DFT results

amorphous-phase InGaZnO4, In atom (bonded to 6 O; 3.77 Å from the defect) at an O vacancy (charge +2; the missing O was bonded to 2 In and 1 Ga; nearest metals Ga at 2.4 Å, In at 2.5 Å, In at 2.5 Å, Ga at 3.0 Å and Zn at 3.1 Å); r²SCAN (remark: not checked against measurements; a learned potential made the glass; without the cell's charged background, about 0.2 eV higher per unit of positive charge; with the core hole its sign may differ); ΔE_B(In 1s, initial state) with respect to the pristine-film In average: -0.03 eV; initial-state chemical shift of the In 1s XPS binding energy from the same atom's defect-free value: 0.27 eV
amorphous In-Ga-Zn-O (In:Ga:Zn = 1:1:2), In atom (neighbours O at 2.08, 2.10, 2.12 and 2.12 Å; H at 1.82 Å; nearest metal In at 3.08 Å; 1.82 Å from the defect) at interstitial H (charge -1; as H on metal; nearest metals In at 1.8 Å, In at 1.9 Å, Zn at 2.2 Å, Zn at 2.9 Å and Zn at 3.2 Å); r²SCAN (remark: not checked against measurements; a learned potential made the glass; usually not the lowest form at this charge; includes a lasting rearrangement of the glass; without the cell's charged background, about 0.2 eV higher per unit of positive charge; with the core hole its sign may differ); ΔE_B(In 1s, initial state) with respect to the pristine-film In average: -0.30 eV; initial-state chemical shift of the In 1s XPS binding energy from the same atom's defect-free value: -0.18 eV
amorphous In-Ga-Zn-O (In:Ga:Zn = 5:1:6), In atom (bonded to 5 O; 3.95 Å from the defect) at an O vacancy holding one H (charge +1; as H on metal; the missing O was bonded to 1 In, 1 Ga and 2 Zn; nearest metals Ga at 1.8 Å, Zn at 2.0 Å, In at 2.1 Å, Zn at 2.7 Å and Zn at 3.0 Å); r²SCAN (remark: not checked against measurements; a learned potential made the glass; without the cell's charged background, about 0.2 eV higher per unit of positive charge; with the core hole its sign may differ); ΔE_B(In 1s, initial state) with respect to the pristine-film In average: 0.18 eV; initial-state chemical shift of the In 1s XPS binding energy from the same atom's defect-free value: 0.34 eV
amorphous In-Zn oxide (In:Zn = 1:1), In atom (with a share of the trapped electrons; neighbours O at 2.18, 2.23, 2.25 and 2.60 Å; nearest metal In at 3.07 Å; 1.58 Å from the defect) at an O vacancy holding one H (charge -1; as H on metal; the missing O was bonded to 2 In and 1 Zn; nearest metals In at 1.6 Å, In at 1.8 Å, Zn at 2.3 Å, In at 3.2 Å and In at 3.3 Å); r²SCAN (remark: not checked against measurements; a learned potential made the glass; the structure isn't a minimum in HSE06; it may ionize in a larger cell; metals trap two of the electrons, and in HSE06 such forms are almost never as stable as charge +1; without the cell's charged background, about 0.2 eV higher per unit of positive charge; with the core hole its sign may differ); ΔE_B(In 1s, initial state) with respect to the pristine-film In average: 0.32 eV; initial-state chemical shift of the In 1s XPS binding energy from the same atom's defect-free value: 0.30 eV
amorphous In-Ga-Zn-O (In:Ga:Zn = 3:1:1), In atom (with a share of the trapped electrons; neighbours O at 2.18, 2.19, 2.25, 2.26 and 2.63 Å; nearest metal In at 2.81 Å; 2.8 Å from the defect) at interstitial H (charge -1; as a hydroxyl; nearest metals In at 2.5 Å, Zn at 2.7 Å, In at 2.7 Å, In at 2.8 Å and In at 3.1 Å); r²SCAN (remark: not checked against measurements; a learned potential made the glass; it may ionize in a larger cell; metals trap two of the electrons, and in HSE06 such forms are almost never as stable as charge +1; includes a lasting rearrangement of the glass; without the cell's charged background, about 0.2 eV higher per unit of positive charge; with the core hole its sign may differ); ΔE_B(In 1s, initial state) with respect to the pristine-film In average: 0.29 eV; initial-state chemical shift of the In 1s XPS binding energy from the same atom's defect-free value: 0.20 eV
amorphous In-Zn-O with In:Zn = 2:1, In atom (bonded to 6 O; 3.46 Å from the defect) at an O vacancy holding one H (charge +1; as H on metal; the missing O was bonded to 3 In; nearest metals In at 1.8 Å, In at 2.1 Å, In at 3.5 Å, In at 3.6 Å and In at 3.6 Å); r²SCAN (remark: not checked against measurements; a learned potential made the glass; includes a lasting rearrangement of the glass; without the cell's charged background, about 0.2 eV higher per unit of positive charge; with the core hole its sign may differ); ΔE_B(In 1s, initial state) with respect to the pristine-film In average: -0.15 eV; initial-state chemical shift of the In 1s XPS binding energy from the same atom's defect-free value: 0.15 eV
amorphous In-Ga-Zn-O (In:Ga:Zn = 3:1:2), In atom (neighbours O at 2.18, 2.18, 2.23, 2.25, 2.25 and 2.32 Å; nearest metal Ga at 3.05 Å; 2.59 Å from the defect) at interstitial H (charge +1; as a hydroxyl; nearest metals In at 2.6 Å, In at 2.6 Å, In at 2.7 Å, In at 3.1 Å and In at 3.3 Å); r²SCAN (remark: not checked against measurements; a learned potential made the glass; without the cell's charged background, about 0.2 eV higher per unit of positive charge; with the core hole its sign may differ); ΔE_B(In 1s, initial state) with respect to the pristine-film In average: 0.39 eV; initial-state chemical shift of the In 1s XPS binding energy from the same atom's defect-free value: 0.29 eV
amorphous In-Ga oxide (In:Ga = 3:1), In atom (bonded to 6 O; 3.22 Å from the defect) at interstitial H (charge -1; as a hydroxyl; nearest metals In at 2.5 Å, In at 2.5 Å, In at 2.8 Å, In at 3.0 Å and In at 3.1 Å); r²SCAN (remark: not checked against measurements; a learned potential made the glass; it may ionize in a larger cell; metals trap two of the electrons, and in HSE06 such forms are almost never as stable as charge +1; includes a lasting rearrangement of the glass; without the cell's charged background, about 0.2 eV higher per unit of positive charge; with the core hole its sign may differ); ΔE_B(In 1s, initial state) with respect to the pristine-film In average: 0.12 eV; initial-state chemical shift of the In 1s XPS binding energy from the same atom's defect-free value: -0.08 eV
amorphous In-Ga-Zn-O (In:Ga:Zn = 4:2:3), In atom (bonded to 5 O; 3.39 Å from the defect) at interstitial H (charge +1; as a hydroxyl; nearest metals Ga at 2.4 Å, Zn at 2.5 Å, In at 2.5 Å, Zn at 2.7 Å and In at 2.7 Å); r²SCAN (remark: not checked against measurements; a learned potential made the glass; without the cell's charged background, about 0.2 eV higher per unit of positive charge; with the core hole its sign may differ); ΔE_B(In 1s, initial state) with respect to the pristine-film In average: 0.44 eV; initial-state chemical shift of the In 1s XPS binding energy from the same atom's defect-free value: 0.12 eV
amorphous In-Ga-Zn oxide (In:Ga:Zn = 2:1:1), In atom (neighbours O at 2.06, 2.07, 2.07 and 2.13 Å; nearest metal In at 3.24 Å; 2.23 Å from the defect) at an O vacancy (charge +2; the missing O was bonded to 3 In; nearest metals In at 2.2 Å, In at 2.5 Å, Ga at 2.7 Å, Zn at 2.7 Å and Zn at 2.8 Å); r²SCAN (remark: not checked against measurements; a learned potential made the glass; includes a lasting rearrangement of the glass; without the cell's charged background, about 0.2 eV higher per unit of positive charge; with the core hole its sign may differ); ΔE_B(In 1s, initial state) with respect to the pristine-film In average: 0.79 eV; initial-state chemical shift of the In 1s XPS binding energy from the same atom's defect-free value: 0.86 eV
amorphous In-Ga-Zn-O (In:Ga:Zn = 2:1:2), In atom (bonded to 6 O; 3.82 Å from the defect) at interstitial H (charge -1; as H on metal; nearest metals Zn at 1.8 Å, In at 1.8 Å, Zn at 3.0 Å, Ga at 3.0 Å and In at 3.0 Å); r²SCAN (remark: not checked against measurements; a learned potential made the glass; usually not the lowest form at this charge; includes a lasting rearrangement of the glass; without the cell's charged background, about 0.2 eV higher per unit of positive charge; with the core hole its sign may differ); ΔE_B(In 1s, initial state) with respect to the pristine-film In average: 0.33 eV; initial-state chemical shift of the In 1s XPS binding energy from the same atom's defect-free value: -0.14 eV
amorphous-phase In2O3, In atom (with a share of the trapped electrons; neighbours O at 2.10, 2.18, 2.19 and 2.25 Å; nearest metal In at 2.83 Å; 3.87 Å from the defect) at interstitial H (charge -1; as a hydroxyl; nearest metals In at 2.6 Å, In at 2.7 Å, In at 2.8 Å, In at 2.8 Å and In at 3.1 Å); r²SCAN (remark: not checked against measurements; a learned potential made the glass; it may ionize in a larger cell; metals trap two of the electrons, and in HSE06 such forms are almost never as stable as charge +1; includes a lasting rearrangement of the glass; without the cell's charged background, about 0.2 eV higher per unit of positive charge; with the core hole its sign may differ); ΔE_B(In 1s, initial state) with respect to the pristine-film In average: 0.24 eV; initial-state chemical shift of the In 1s XPS binding energy from the same atom's defect-free value: 0.11 eV
amorphous In-Ga-O with In:Ga = 2:1, In atom (neighbours O at 2.12, 2.13, 2.18, 2.22 and 2.28 Å; H at 1.95 Å; nearest metal Ga at 2.95 Å; 1.95 Å from the defect) at an O vacancy holding two H (charge 0; as two H on metals; the missing O was bonded to 4 In; nearest metals In at 2.1 Å, In at 2.2 Å, In at 2.6 Å, In at 2.6 Å and In at 3.5 Å); r²SCAN (remark: not checked against measurements; a learned potential made the glass; with the core hole its sign may differ); ΔE_B(In 1s, initial state) with respect to the pristine-film In average: 0.37 eV; initial-state chemical shift of the In 1s XPS binding energy from the same atom's defect-free value: 0.16 eV
amorphous In-Ga-Zn-O (In:Ga:Zn = 4:1:1), In atom (with a share of the trapped electrons; neighbours O at 2.10, 2.22, 2.28 and 2.31 Å; nearest metal Ga at 2.90 Å; 1.8 Å from the defect) at an O vacancy (charge 0; the missing O was bonded to 3 In and 1 Ga; nearest metals Ga at 1.5 Å, In at 1.8 Å, In at 2.3 Å, In at 2.8 Å and In at 3.8 Å); r²SCAN (remark: not checked against measurements; a learned potential made the glass; with the core hole its sign may differ); ΔE_B(In 1s, initial state) with respect to the pristine-film In average: 0.53 eV; initial-state chemical shift of the In 1s XPS binding energy from the same atom's defect-free value: 0.27 eV
amorphous In-Ga-Zn-O (In:Ga:Zn = 2:2:1), In atom (neighbours O at 2.02, 2.06, 2.15, 2.22 and 2.53 Å; nearest metal Ga at 2.98 Å; 3.55 Å from the defect) at interstitial H (charge +1; as a hydroxyl; nearest metals Ga at 2.3 Å, Ga at 2.5 Å, Zn at 2.6 Å, In at 2.7 Å and Zn at 3.2 Å); r²SCAN (remark: not checked against measurements; a learned potential made the glass; without the cell's charged background, about 0.2 eV higher per unit of positive charge; with the core hole its sign may differ); ΔE_B(In 1s, initial state) with respect to the pristine-film In average: 0.73 eV; initial-state chemical shift of the In 1s XPS binding energy from the same atom's defect-free value: 0.63 eV
amorphous In-Zn-O with In:Zn = 1:5, In atom (neighbours O at 2.12, 2.16, 2.19 and 2.32 Å; H at 1.82 Å; nearest metal Zn at 3.06 Å; 1.82 Å from the defect) at an O vacancy holding one H (charge +1; as H on metal; the missing O was bonded to 3 In; nearest metals In at 2.1 Å, In at 2.2 Å, In at 2.9 Å, In at 3.5 Å and Zn at 3.6 Å); r²SCAN (remark: not checked against measurements; a learned potential made the glass; without the cell's charged background, about 0.2 eV higher per unit of positive charge; with the core hole its sign may differ); ΔE_B(In 1s, initial state) with respect to the pristine-film In average: 0.46 eV; initial-state chemical shift of the In 1s XPS binding energy from the same atom's defect-free value: 0.12 eV
amorphous In-Ga-Zn-O (In:Ga:Zn = 10:1:1), In atom (bonded to 5 O; to 6 O without the defect; 3.89 Å from the defect) at an O vacancy (charge +2; the missing O was bonded to 2 In and 1 Zn; nearest metals In at 2.1 Å, Zn at 2.2 Å, In at 2.6 Å, In at 3.3 Å and In at 3.4 Å); r²SCAN (remark: not checked against measurements; a learned potential made the glass; without the cell's charged background, about 0.2 eV higher per unit of positive charge; with the core hole its sign may differ); ΔE_B(In 1s, initial state) with respect to the pristine-film In average: 0.02 eV; initial-state chemical shift of the In 1s XPS binding energy from the same atom's defect-free value: 0.31 eV
amorphous In-Ga-Zn-O (In:Ga:Zn = 2:1:3), In atom (bonded to 6 O; 3.82 Å from the defect) at an O vacancy holding two H (charge +2; as one H on metal and a hydroxyl; the missing O was bonded to 1 In and 2 Zn; nearest metals Zn at 1.9 Å, In at 2.2 Å, Zn at 2.4 Å, In at 3.1 Å and Zn at 3.6 Å); r²SCAN (remark: not checked against measurements; a learned potential made the glass; without the cell's charged background, about 0.2 eV higher per unit of positive charge; with the core hole its sign may differ); ΔE_B(In 1s, initial state) with respect to the pristine-film In average: 0.07 eV; initial-state chemical shift of the In 1s XPS binding energy from the same atom's defect-free value: 0.07 eV
amorphous In-Ga-Zn-O (In:Ga:Zn = 5:1:3), In atom (bonded to 6 O; 3.40 Å from the defect) at an O vacancy holding two H (charge 0; as two H on metals; the missing O was bonded to 2 In and 1 Zn; nearest metals In at 2.1 Å, In at 2.1 Å, Zn at 2.2 Å, In at 3.2 Å and Zn at 3.2 Å); r²SCAN (remark: not checked against measurements; a learned potential made the glass; with the core hole its sign may differ); ΔE_B(In 1s, initial state) with respect to the pristine-film In average: -0.28 eV; initial-state chemical shift of the In 1s XPS binding energy from the same atom's defect-free value: -0.08 eV
amorphous In-Ga-Zn oxide (In:Ga:Zn = 1:4:1), In atom (bonded to 5 O; 3.92 Å from the defect) at interstitial H (charge +1; as a hydroxyl; nearest metals Ga at 2.4 Å, Ga at 2.5 Å, Ga at 2.6 Å, Ga at 2.6 Å and In at 2.7 Å); r²SCAN (remark: not checked against measurements; a learned potential made the glass; without the cell's charged background, about 0.2 eV higher per unit of positive charge; with the core hole its sign may differ); ΔE_B(In 1s, initial state) with respect to the pristine-film In average: 0.34 eV; initial-state chemical shift of the In 1s XPS binding energy from the same atom's defect-free value: 0.02 eV